Simulation summary

ZnO, layered hexagonal, buckling suppressed by constraint, Be dopant on 8.33% of cation sites (clamped to the wurtzite phase's (0001) plane at -3% biaxial strain, one quasi-random Zn44Be4O48 cell) was studied in DFT-PBEsol (remark: not checked against measurements), where its a equals 3.086 angstrom and its c equals 5.742 angstrom.
Within r²SCAN+rVV10, layered hexagonal (held flat) AlN with Mg on 16.7% of the cation sites and Zr on 16.7% of the cation sites (clamped to the wurtzite phase's (0001) plane at +2% biaxial strain, one quasi-random Al32Mg8Zr8N48 cell) (remark: not checked against measurements) is found to have an a of 3.308 angstrom and a c of 4.443 angstrom.
perovskite SrHfO3 with 1 Zn_Hf and 2 Ta_Hf substitutions in 8 formula units (lowest arrangement found, stress-free, space group P-1, pseudocubic axes a ≤ b ≤ c) was studied in DFT (LDA) (remark: not checked against measurements), where its lattice constant a equals 3.996 angstrom, its unit-cell edge length b equals 4.009 angstrom, its lattice constant c equals 4.017 angstrom, its V/f.u. equals 64.35 Å^3, its average bond angle at anions shared by neighboring octahedra equals 157.4 ° and its largest cell-angle deviation Δθ_max from 90° equals 0.3 °.
Within DFT (LDA), wurtzite GaN alloyed with Be and Ge at 25% and 25% of the cation sites, respectively (stress-free, one quasi-random Ga24Be12Ge12N48 cell) (remark: not checked against measurements) is found to have an a of 3.055 angstrom and a c of 4.983 angstrom.
Within DFT (LDA), wurtzite BeO with Zn on 25% of the cation sites (stress-free, one quasi-random Be36Zn12O48 cell) (remark: not checked against measurements) is found to have an a of 2.798 angstrom and a c of 4.537 angstrom.
Within DFT-PBEsol, polar orthorhombic HfO2 (space group Pca2_1) with 12.5% of the cations replaced by Al and 6.25% by W (stress-free, one quasi-random Hf26Al4W2O64 cell) (remark: not checked against measurements) is found to have an a of 5.248 angstrom, a cell parameter b of 4.968 angstrom and a c of 5.012 angstrom.
Within DFT-PBEsol, zinc blende Al0.75Sc0.25N with Zn on 8.33% of the cation sites and Hf on 8.33% of the cation sites (stress-free, one quasi-random Al28Sc12Hf4Zn4N48 cell) (remark: not checked against measurements) is found to have an a of 4.554 angstrom.
layered hexagonal phase of ZnO with hafnium on 2.08% of the cation sites and a compensating cation-vacancy concentration of 2.08% of those sites, constrained to stay flat (stress-free, one quasi-random Zn46HfO48 cell) was studied in DFT (r2SCAN) (remark: not checked against measurements), where its a equals 3.413 angstrom and its c equals 4.519 angstrom.
Within DFT (LDA), perovskite BaTiO3 with 1 Bi_Ba and 1 Na_Ba substitutions in 8 formula units (lowest arrangement found, stress-free, space group P4mm, pseudocubic axes a ≤ b ≤ c) (remark: not checked against measurements; functionals give different space groups) is found to have a lattice constant a of 3.902 angstrom, a unit-cell edge length b of 3.902 angstrom, a lattice constant c of 3.998 angstrom, a V/f.u. of 60.87 Å^3 and an average bond angle at anions shared by neighboring octahedra of 171.5 °.
NaCl-type AlN with 4.17% Li and 8.33% Si substitution on the cation sublattice (stress-free, one quasi-random Al42Si4Li2N48 cell) was studied in DFT-PBEsol (remark: not checked against measurements), where its a equals 4.037 angstrom.
perovskite CaTiO3 with 1 In_Ti and 1 Ta_Ti substitutions in 8 formula units (lowest arrangement found, stress-free, space group P1, pseudocubic axes a ≤ b ≤ c) was studied in DFT-PBEsol (remark: not checked against measurements), where its lattice constant a equals 3.831 angstrom, its unit-cell edge length b equals 3.852 angstrom, its lattice constant c equals 3.864 angstrom, its V/f.u. equals 57.01 Å^3, its average bond angle at anions shared by neighboring octahedra equals 151.2 ° and its largest cell-angle deviation Δθ_max from 90° equals 1.4 °.
layered hexagonal (held flat) ZnO with La on 4.17% of the cation sites and compensating vacancies on 2.08% of the cation sites (stress-free, one quasi-random Zn45La2O48 cell) was studied in DFT (LDA) (remark: not checked against measurements), where its a equals 3.392 angstrom and its c equals 4.446 angstrom.
cubic (zinc blende) Al0.67Sc0.33N with 8.33% cation substitution by Hf and 8.33% anion substitution by C (stress-free, one quasi-random Al28Sc16Hf4C4N44 cell) was studied in r²SCAN+rVV10 (remark: not checked against measurements), where its a equals 4.592 angstrom.
Ga-doped wurtzite Zn0.67Mg0.33O with Ga on 4.17% of cation sites and charge-compensating vacancies on 2.08% of cation sites (stress-free, one quasi-random Zn29Mg16Ga2O48 cell) was studied in DFT (r2SCAN) (remark: not checked against measurements), where its a equals 3.249 angstrom and its c equals 5.165 angstrom.
Zn0.67Mg0.33O, layered hexagonal, buckling suppressed by constraint, Ca dopant on 16.7% of cation sites (stress-free, one quasi-random Zn24Mg16Ca8O48 cell) was studied in DFT-PBEsol (remark: not checked against measurements), where its a equals 3.533 angstrom and its c equals 4.413 angstrom.
Within DFT-PBEsol, layered hexagonal (held flat) AlN with Mg on 8.33% of the cation sites and Si on 8.33% of the cation sites (clamped to the wurtzite phase's (0001) plane at -2% biaxial strain, one quasi-random Al40Mg4Si4N48 cell) (remark: not checked against measurements) is found to have an a of 3.056 angstrom and a c of 4.543 angstrom.